Simulation summary

Compound	Symmetry	Functional	Remark	Mixing energy relative to Ti4NiZn and V4NiZn in the P4/mmm structure [meV per atom]
ZnNiV3Ti	#139	r²SCAN+rVV10	doubtful: the cell and its end members may not have kept one structure	57.76